DFT results

r²SCAN predicts that PbGeAs<sub>2</sub> [I-42d, #122] (P = 1 GPa) has an a of 6.998 Å, a unit-cell parameter c of 8.438 Å, a D<sub>calc</sub> of 6.906 g/cm^3, a mean nearest-neighbour distance of 2.566 Å, a distance from germanium to the closest atom in its first coordination shell of 2.419 Å and a maximum first-shell Ge–neighbour separation r<sub>max</sub> of 2.419 Å. r2SCAN+D3(BJ) gives NbTe2 [P63/mmc] (+1% biaxial strain in the (0001) plane) an a of 3.730 Å, a unit-cell parameter c of 26.64 Å, a D<sub>calc</sub> of 7.203 g/cm^3, a mean nearest-neighbour distance of 2.801 Å, a distance from tellurium to the closest atom in its first coordination shell of 2.797 Å and a maximum first-shell Te–neighbour separation r<sub>max</sub> of 2.804 Å. As measured, unstrained NbTe2 (hexagonal) has a density of 7.6 g/cm³ (298 K). PBEsol predicts that InAu<sub>2</sub>Fe [Pmmm, #47] has an a of 3.992 Å, a lattice parameter b of 4.045 Å, a unit-cell parameter c of 4.103 Å, a D<sub>calc</sub> of 14.15 g/cm^3, a mean nearest-neighbour distance of 2.842 Å and a distance from gold to the closest atom in its first coordination shell of 2.842 Å. r²SCAN gives ReMoS<sub>2</sub>Te<sub>2</sub> [Imm2, #44] an a of 7.025 Å, a lattice parameter b of 7.350 Å, a unit-cell parameter c of 10.31 Å, a D<sub>calc</sub> of 7.505 g/cm^3, a mean nearest-neighbour distance of 2.494 Å and a distance from tellurium to the closest atom in its first coordination shell of 2.794 Å. r²SCAN gives Zr4RuAlC2 [P-6m2] an a of 3.282 Å, a unit-cell parameter c of 14.13 Å, a D<sub>calc</sub> of 6.510 g/cm^3 and a mean nearest-neighbour distance of 2.452 Å. PBE+U predicts that Mn<sub>2</sub>Li<sub>2</sub>Na<sub>12</sub>O<sub>9</sub> [P-3, #147] has an a of 6.599 Å and a unit-cell parameter c of 9.374 Å. HSE06 gives tetragonal perovskite HfSrO<sub>3</sub> an a of 5.731 Å, a unit-cell parameter c of 8.254 Å, a D<sub>calc</sub> of 7.697 g/cm^3 and a mean nearest-neighbour distance of 2.176 Å. Experiment gives HfSrO3 (perovskite) a density of 7.74 g/cm³ (from unit-cell volume). PBEsol gives MgMnRu2 [R-3m] (+3% biaxial strain in the (0001) plane) an a of 4.357 Å, a unit-cell parameter c of 10.14 Å, a D<sub>calc</sub> of 8.406 g/cm^3, a mean nearest-neighbour distance of 2.522 Å, a distance from magnesium to the closest atom in its first coordination shell of 2.565 Å and a maximum first-shell Mg–neighbour separation r<sub>max</sub> of 2.645 Å.